Simulation summary

compound & method & shortest centre–ligand Y–O bond length [Å] & largest Y-O separation between central Y and a ligand O [Å] & IAO net atomic charge on the central yttrium atom [e] & Q_Bader of the central Y [e] & d(M···M), M = central atom [Å] \\
\hline
gaseous [Y(OH)3]2 & PBE0-D3(BJ) & 2.020 & 2.242 & 1.43 & 2.28 & 3.543 \\